[PBE] TmCoGa (space group #62): energy of formation = -0.5 eV/atom
[LAK] VAlO3 (space group R32) (remark: doubtful: it includes the strain energy of another functional's geometry): energy of formation = -3.0 eV/atom
[rSCAN] Cr2AlNbSe6 (space group R3) (remark: doubtful: it includes the strain energy of another functional's geometry): energy of formation = -0.8 eV/atom
[PBE] YGaN2 (space group #156) (remark: doubtful: it includes the strain energy of another functional's geometry): energy of formation = -1.0 eV/atom
[PBE] Cd3BN3 (space group P4/mmm) (remark: doubtful: it includes the strain energy of another functional's geometry): energy of formation = 0.2 eV/atom
[rev-vdW-DF2] Tl2Te5 (space group #87): energy of formation = 0.0 eV/atom
[SevenNet-l3i5+D3(BJ) (machine-learned potential)] Sc4YN5 (space group #166): energy of formation = -2.0 eV/atom
[PBEsol] HgCdSTe (space group #160): energy of formation = -0.3 eV/atom
[PBE] HgS (mercuric sulfide) (space group #186), P63mc configuration 2 prior to optimization (remark: doubtful: it includes the strain energy of another functional's geometry): energy of formation = -0.2 eV/atom; vs observed: HgS (cinnabar, P3121): formation enthalpy -13.9 kcal/mol (298 K)
[LDA] WMoSe2Te2 (space group #187) (remark: doubtful: it includes the strain energy of another functional's geometry): energy of formation = -0.4 eV/atom
[PBE] NbPtSSe3 (space group #156) (remark: doubtful: it includes the strain energy of another functional's geometry): energy of formation = -0.6 eV/atom
[PBEsol] RuCoPtSi6 (space group #107) (remark: doubtful: it includes the strain energy of another functional's geometry): energy of formation = -0.5 eV/atom